RPBE//r2SCAN+rVV10 gives the removal of one surface atom as RhI3(g) on initially clean Rh(111) after adsorption of 8.0 I atoms per nm² (periodic surface cell, 0.75 nm² in area) (remark: not checked against measurements; an upper bound; r2SCAN+rVV10's magnetism here may be an artefact) an energy of removal at the most favourable site found, using surface ligands where any are needed of 1.27 eV. r2SCAN+rVV10 predicts that the removal of one surface atom as PBr3(g) on Br/InP(110) with 2.7 Br atoms nm⁻² adsorbed on the originally clean surface (periodic surface cell, 1.47 nm² in area) (remark: not checked against measurements; a rebuilt layer, which a real surface needn't reach; an upper bound) has an energy of removal at the most favourable site found, using surface ligands where any are needed of 4.75 eV. rev-vdW-DF2//r2SCAN+rVV10 predicts that the removal of one surface atom as SiO(g) on 7.5 O/nm² adsorbed on the initially bare 4H-SiC (11-20) surface (periodic surface cell, 1.07 nm² in area) (remark: not checked against measurements; a rebuilt layer, which a real surface needn't reach; an upper bound) has an energy of removal at the most favourable site found, using surface ligands where any are needed of 5.17 eV. RPBE//r2SCAN+rVV10 predicts that the removal of one surface atom as CF2(g) on initially bare diamond(100), with symmetric dimers (2×1), after adsorbing 15.8 HF per nm² (periodic surface cell, 1.01 nm² in area) (remark: not checked against measurements; an upper bound; r2SCAN+rVV10's magnetism here may be an artefact) has an energy of removal at the most favourable site found, using surface ligands where any are needed of 5.00 eV. HSE06//r2SCAN+rVV10 predicts that the removal of one surface atom as GaBr3(g) on (0001)-oriented GaN with OH (θ = 0.75) and H2O (θ = 0.25) on separate top Ga atoms, after Br-for-OH substitution at an areal density of 8.6 × 10¹⁴ cm⁻² (periodic surface cell, 1.05 nm² in area) (remark: not checked against measurements; a rebuilt layer, which a real surface needn't reach; an upper bound; the polar slab has an unscreened field; the starting surface has a lower form) has an energy of removal at the most favourable site found, using surface ligands where any are needed of 2.19 eV. RPBE//r2SCAN+rVV10 gives the removal of one surface atom as Ag(g) on initially clean Ag(111) after adsorption of 13.9 S atoms per nm² (periodic surface cell, 0.86 nm² in area) (remark: not checked against measurements; a rebuilt layer, which a real surface needn't reach; an upper bound) an energy of removal at the most favourable site found, using surface ligands where any are needed of 1.99 eV. r2SCAN+rVV10 predicts that the removal of one surface atom as SiF4(g) on partially F-substituted Si(100)-(2×1):Br (one Br per dimer atom, 3.4 Br nm⁻² exchanged for F) (periodic surface cell, 1.18 nm² in area) (remark: not checked against measurements; an upper bound) has an energy of removal at the most favourable site found, using surface ligands where any are needed of 4.53 eV. RPBE//r2SCAN+rVV10 gives the removal of one surface atom as Ir(g) on initially clean Ir(100) after adsorption of 0.9 Br atoms per nm² (periodic surface cell, 1.18 nm² in area) (remark: not checked against measurements; an upper bound) an energy of removal at the most favourable site found, using surface ligands where any are needed of 6.66 eV. r2SCAN+rVV10 gives the removal of one surface atom as GaCl3(g) on initially bare GaAs(110), after adsorbing 6.7 HCl per nm² (1.35 nm² cell) (remark: not checked against measurements; a rebuilt layer, which a real surface needn't reach; an upper bound) an energy of removal at the most favourable site found, using surface ligands where any are needed of 2.93 eV. r2SCAN+rVV10 gives the removal of one surface atom as SiF4(g) on α-quartz SiO2(10-10) with 7.6 vicinal silanols per nm², after adsorbing 6.1 HF per nm² (1.31 nm² cell) (remark: not checked against measurements; an upper bound) an energy of removal at the most favourable site found, using surface ligands where any are needed of 2.69 eV. rev-vdW-DF2//r2SCAN+rVV10 gives the removal of one surface atom as TiF4(g) on fluorinated anatase TiO2(101), with 5.2 terminal F and 5.2 bridging F per nm², after adsorbing 5.2 HF per nm² (1.16 nm² cell) (remark: not checked against measurements; a rebuilt layer, which a real surface needn't reach; an upper bound) an energy of removal at the most favourable site found, using surface ligands where any are needed of 3.47 eV. RPBE//r2SCAN+rVV10 predicts that the removal of one surface atom as H2O(g) on TiO2-terminated tetragonal SrTiO3(001), initially clean, with 7.4 HF nm⁻² adsorbed (periodic surface cell, 1.21 nm² in area) (remark: not checked against measurements; a rebuilt layer, which a real surface needn't reach; an upper bound) has an energy of removal at the most favourable site found, using surface ligands where any are needed of 0.42 eV. r2SCAN+rVV10 gives the removal of one surface atom as AuI(g) on initially clean Au(100) after adsorption of 5.9 I atoms per nm² (periodic surface cell, 1.34 nm² in area) (remark: not checked against measurements; an upper bound) an energy of removal at the most favourable site found, using surface ligands where any are needed of 3.67 eV. RPBE//r2SCAN+rVV10 predicts that the removal of one surface atom as W(g) on O-precovered W(110) (θ_O = 0.5 ML, threefold hollow, 2×1) (periodic surface cell, 1.13 nm² in area) (remark: not checked against measurements; an upper bound) has an energy of removal at the most favourable site found, using surface ligands where any are needed of 8.73 eV. HSE06//r2SCAN+rVV10 predicts that the removal of one surface atom as AlCl3(g) on Al2O3 (amorphous, initially bare) after HCl adsorption to a surface coverage of 7.2 per square nanometer (periodic surface cell, 1.11 nm² in area) (remark: not checked against measurements; a rebuilt layer, which a real surface needn't reach; an upper bound; one patch of a glass that a learned potential made) has an energy of removal at the most favourable site found, using surface ligands where any are needed of 3.87 eV. rev-vdW-DF2//r2SCAN+rVV10 predicts that the removal of one surface atom as H2O(g) on initially bare rutile SnO2(110), after adsorbing 3.1 HF per nm² (1.29 nm² cell) (remark: not checked against measurements; an upper bound; sensitive to the slab's thickness) has an energy of removal at the most favourable site found, using surface ligands where any are needed of 3.36 eV. rev-vdW-DF2//r2SCAN+rVV10 gives the removal of one surface atom as ZrI4(g) on I/ZrN(100) with 7.2 I atoms nm⁻² adsorbed on the originally clean surface (periodic surface cell, 0.84 nm² in area) (remark: not checked against measurements; an upper bound) an energy of removal at the most favourable site found, using surface ligands where any are needed of 4.26 eV. rev-vdW-DF2//r2SCAN+rVV10 gives the removal of one surface atom as GeCl4(g) on Ge(111) bearing one Cl per top Ge atom, following adsorption of 3.2 Cl per nm² (periodic surface cell, 1.25 nm² in area) (remark: not checked against measurements; a rebuilt layer, which a real surface needn't reach; an upper bound) an energy of removal at the most favourable site found, using surface ligands where any are needed of 1.01 eV. HSE06//r2SCAN+rVV10 gives the removal of one surface atom as H2O(g) on initially bare m-WO3(001) after adsorption of 2.8 HCl/nm² (periodic surface cell, 1.08 nm² in area) (remark: not checked against measurements; an upper bound) an energy of removal at the most favourable site found, using surface ligands where any are needed of 0.89 eV. rev-vdW-DF2//r2SCAN+rVV10 predicts that the removal of one surface atom as TiO2(g) on rearranged form of bare C54-TiSi2(001), after adsorbing 3.8 O per nm² (periodic surface cell, 1.57 nm² in area) (remark: not checked against measurements; a rebuilt layer, which a real surface needn't reach; an upper bound) has an energy of removal at the most favourable site found, using surface ligands where any are needed of 6.57 eV. RPBE//r2SCAN+rVV10 predicts that the removal of one surface atom as H2O(g) on MgO(111) after fluorination, with 13.1 bridging F/nm², plus 8.7 HF/nm² adsorbed (periodic surface cell, 0.92 nm² in area) (remark: not checked against measurements; a rebuilt layer, which a real surface needn't reach; an upper bound) has an energy of removal at the most favourable site found, using surface ligands where any are needed of 0.65 eV. r2SCAN+rVV10 predicts that the removal of one surface atom as HfF4(g) on F/HfN(100) with 14.7 F atoms nm⁻² adsorbed on the originally clean surface (periodic surface cell, 0.81 nm² in area) (remark: not checked against measurements; a rebuilt layer, which a real surface needn't reach; an upper bound; r2SCAN+rVV10's magnetism here may be an artefact) has an energy of removal at the most favourable site found, using surface ligands where any are needed of 3.74 eV. rev-vdW-DF2//r2SCAN+rVV10 predicts that the removal of one surface atom as NH3(g) on rearranged form of amorphous Si3N4 with NH2 and NH, after adsorbing 3.4 HCl per nm² (1.16 nm² cell) (remark: not checked against measurements; a rebuilt layer, which a real surface needn't reach; an upper bound; one patch of a glass that a learned potential made; the starting surface has a lower form) has an energy of removal at the most favourable site found, using surface ligands where any are needed of 1.22 eV. RPBE//r2SCAN+rVV10 predicts that the removal of one surface atom as Co(g) on initially bare Si-Co-Si-trilayer-terminated CoSi2(111) after adsorption of 16.4 S per nm² (periodic surface cell, 1.10 nm² in area) (remark: not checked against measurements; a rebuilt layer, which a real surface needn't reach; an upper bound) has an energy of removal at the most favourable site found, using surface ligands where any are needed of 4.92 eV.